Q: What does r2SCAN+U give for monoclinic TiO [C2/m]?
A: The Ti rms displacement from equilibrium along a, ⟨u_a²⟩^(1/2), at 298 K is 0.058 Å, the rms displacement of Ti along the b axis at 298 K is 0.059 Å, the Ti c-axis RMS displacement at 298 K is 0.062 Å, the O rms displacement from equilibrium along a, ⟨u_a²⟩^(1/2), at 298 K is 0.067 Å, the rms displacement of O along the b axis at 298 K is 0.068 Å and the O c-axis RMS displacement at 298 K is 0.066 Å.